| Crystal | Symmetry | System | Method | Remark | Ionization energy [eV] |
|---|---|---|---|---|---|
| TaWReS$_{6}$ | - | substitutional Cl on the S site (next to 1 Re and 2 W) in a sheet, 1/30 substitution | r²SCAN+rVV10 | doubtful | 5.25 |
| CoTeBr | C2/m | nanosheet, 3-layer | hybrid DFT (HSE06) | - | 5.68 |
| Al4AsSb3 | P3m1 | (11-20) surface, 8.5 Å film | DFT (PBEsol) | - | 5.13 |
| GeSiC | I4$_{1}$md | (110) surface plane, 4.7 Å slab | rev-vdW-DF2 | - | 3.91 |
| Cu2SiO3 | Cmc21 | (110) surface, 14.0 Å film | DFT (PBEsol) | - | 5.89 |
| Zn4S3Te | R3m | (11-20) surface, 3.9 Å film | HSE12s+SOC | - | 6.56 |
| Cd4ZnS4Se | R3m | (11-20) surface, 4.1 Å film | DFT (PBEsol) | - | 5.93 |
| CdGa4Sb4S | R3m | (11-20) surface, 8.6 Å film | MS0 | - | 4.88 |
| LuScS2Br2 | - | I substituting for Br (next to 2 Lu) in a sheet, 1 in 12 | DFT (r2SCAN) | doubtful | 7.05 |
| CdHgTe$_{2}$ | I$\bar{4}$2d | (110) surface plane, 11.5 Å slab | DFT (r2SCAN) | - | 5.28 |
| Hf4ZrS10 | C2/m | sheet, 2 layers | HSE06+D3 | - | 7.00 |
| Rb$_{4}$HfTe$_{4}$ | I$\bar{4}$2m | (110) surface plane, 10.5 Å slab | DFT (r2SCAN) | - | 4.33 |
| K$_{2}$Ag$_{2}$GeS$_{4}$ | Fddd | (001) surface plane, 5.2 Å slab | DFT (LDA) | - | 5.29 |
| Tl$_{2}$ZrBr$_{6}$ | C2/m | (110) surface plane, 11.9 Å slab | LAK | doubtful: the cells may differ in a second way, such as a distortion that only some of them made, so their differences needn't come from the stated change | 7.18 |
| In$_{2}$GaP$_{2}$Sb | Cm | (010) surface plane, 8.4 Å slab | HSE12s | - | 5.38 |
| KMg$_{2}$Cd$_{2}$As$_{3}$ | R$\bar{3}$m | (11$\bar{2}$0) surface plane, 11.0 Å slab | HISS | - | 4.89 |
| Ge$_{3}$Si$_{2}$C | I$\bar{4}$m2 | (100) surface plane, hydrogen-terminated film, 3.7 Å thick | hybrid DFT (HSE06) | - | 4.86 |
| RhTeBr | - | substitutional O on the Br site in a sheet, 1/12 substitution | HISS | - | 6.55 |
| Mo2Se3Te | - | S substituting for Se (site 2 of 3) in a sheet, 1 in 18 | HSEsol | doubtful | 5.90 |
| Ca$_{2}$ZrSnS$_{6}$ | P2$_{1}$/c | (010) surface plane, 7.0 Å slab | DFT (PBEsol) | - | 5.88 |
| TlI3 | Pnma | (010) surface, 9.3 Å film | DFT (r2SCAN) | - | 6.23 |
| YInI$_{6}$ | - | neutral Y monovacancy in a sheet, 32 atoms per supercell | r²SCAN+D3(BJ) | - | 6.55 |
| RbNbCl6 | R-3 | (11-20) surface, 14.1 Å film | DFT (r2SCAN) | - | 7.83 |
| Ge$_{2}$O$_{3}$ | R$\bar{3}$ | nanosheet, 2-layer | DFT (LDA) | - | 5.91 |
| ZrO$_{2}$ | C2/m | (010) surface plane, 16.3 Å slab | HISS+SOC | - | 8.13 |
| Sb2SSeTe | - | neutral Se vacancy in a sheet, 20-atom cell | hybrid DFT (HSE06) | - | 5.00 |
| Sn$_{2}$PtSe$_{6}$ | R$\bar{3}$ | nanosheet, 2-layer | r²SCAN+rVV10 | - | 6.26 |
| Pb$_{4}$SnTe$_{5}$ | I4/mmm | (100) surface plane, 9.1 Å slab | HSE03 | - | 4.74 |
| Ba$_{2}$CdP$_{2}$ | Cmc2$_{1}$ | (100) surface plane, 4.4 Å slab | hybrid DFT (HSE06) | - | 2.76 |
| Al$_{2}$O$_{3}$ | P2$_{1}$/c | (001) surface plane, 7.5 Å slab | DFT (r2SCAN) | - | 7.06 |
| CuNbO$_{3}$ | P$\bar{1}$ | (010) surface plane, 18.0 Å slab | hybrid DFT (HSE06) | - | 5.97 |
| WAlN$_{2}$ | P3m1 | (11$\bar{2}$0) surface plane, 4.5 Å slab | DFT (r2SCAN) | - | 3.54 |